First-principles data

## the aqueous cleavage of the Si-N bond of Si(NH2)3-NHSiH3 (a cluster model of silicon nitride) by NH2OH (by its O), 3 further explicit waters, etchant at 1 mol/L, associative path
ωB97M-V/SMD//B3LYP-D4 results
remark: this method missed its lab check; the change with temperature is unreliable; ωB97M-V's Si-N barriers are far below those from measured etch rates
Gibbs energy barrier at 80 °C (largest rise from the reactants or any minimum reached first): 81.4 kJ/mol
log10 of the Eyring rate per bond in s⁻¹ (80 °C, 1 mol/L of etchant): 0.8

## aqueous oxidation of the Si-Si bond of SiH2-SiH2 in the ring SiH2(SiH2)5 (a cluster model of amorphous silicon) by HO2⁻, stepwise oxidative pathway, 1 M etchant, 3 added explicit waters
ωB97M-V/SMD//B3LYP-D4 results
remark: this method missed its lab check; the change with temperature is unreliable
Gibbs energy barrier at 80 °C (largest rise from the reactants or any minimum reached first): 58.1 kJ/mol
log10 of the Eyring rate per bond in s⁻¹ (80 °C, 1 mol/L of etchant): 4.3